DFT results

Q: What does DD-PBE0 give for SrCdH4F8 (F222, orthorhombic)?
A: The calculated smallest direct gap is 11.35 eV.

Task: estimate the TASK result for BeCdSnPbP4 (I-4, tetragonal).
Answer: calculated smallest direct gap 0.645 eV

Q: What does HSE06 give for Ba3SSe2 (Immm) (+1.5% shear strain between [001] and [100])?
A: The calculated smallest direct gap is 3.113 eV, the direction-averaged hole mass mh (harmonic mean) is 0.525 m_e, the elastic strain energy is 0.908 meV atom⁻¹ and the shear stress is 0.547 GPa.

Task: estimate the HSEsol result for CsZnAlP2 (C2/m, monoclinic).
Answer: calculated smallest direct gap 2.129 eV

Task: estimate the optB88-vdW result for Zn3SSeTe (Imm2, orthorhombic).
Answer: calculated smallest direct gap 1.048 eV

Q: What does HSE12s give for Ba2N6IBr (Pm, monoclinic)?
A: The calculated smallest direct gap is 4.604 eV.

Q: What does r2SCAN give for Cd5ZnSSe5 (P3m1, trigonal)?
A: The calculated smallest direct gap is 1.060 eV.

Task: estimate the HSE06 result for Pb3Hg2Sn3S8 (Cm, monoclinic).
Answer: calculated smallest direct gap 0.640 eV

Q: What does HSE06 give for Li8SnGeO8 (Amm2, orthorhombic) (strained +1.5% in shear between [010] and [001])?
A: The calculated smallest direct gap is 5.052 eV and the median photon energy hν for optical transitions is 11.61 eV.

Q: What does PBE0 give for Cs2PbBr4 (C2/m, monoclinic) (constrained to the Rb2PbBr4 lattice)?
A: The calculated smallest direct gap is 4.667 eV.

Q: What does LDA give for C8H6Cl4 (P-1)?
A: The calculated smallest direct gap is 3.198 eV.

Q: What does HSE06 give for KCO2H (Cmcm, orthorhombic) (+1% biaxial strain parallel to (100))?
A: The calculated smallest direct gap is 6.172 eV, the median photon energy hν for optical transitions is 14.66 eV, the elastic strain energy is 0.087 meV atom⁻¹ and the half-trace of the in-plane stress tensor (compression negative) is 0.325 GPa.

Q: What does r2SCANh give for SNF (P-42_1c, tetragonal) (at p = 2 GPa)?
A: The calculated smallest direct gap is 4.762 eV and the median photon energy hν for optical transitions is 9.909 eV.

Task: estimate the LDA result for InSiO3 (P-31m) (-2% uniaxial strain along [1-100]).
Answer: calculated smallest direct gap 2.003 eV

Task: estimate the DD-r2SCANH result for C5H8Cl8Ta2O5 (P21/c).
Answer: calculated smallest direct gap 5.598 eV

Q: What does HSE06+D3(BJ) give for C6H8N2O2 (P2_1/c, monoclinic)?
A: The calculated smallest direct gap is 3.229 eV and the direction-averaged hole mass mh (harmonic mean) is 2.577 m_e.